compound; space group; method; result
rhombohedral Na₃Li₃MnI₈; R-3m; r2SCAN+U+rVV10 shifted to the HSE06 gap; "refractive index n (λ → ∞) 1.94; high-frequency relative permittivity 3.78; n(589 nm) 2.00; double refraction at long wavelengths 0.007; optical birefringence at 589 nm 0.009; V_d 25"
monoclinic PtTeCl₂; P2₁/m; r2SCAN+rVV10 shifted to the HSE06 gap; "refractive index n (λ → ∞) 2.85; high-frequency relative permittivity 8.13; n(589 nm) 3.35; double refraction at long wavelengths 0.525; optical birefringence at 589 nm 0.783; direct optical absorption onset E_onset at 1 μm⁻¹ 2.44 eV"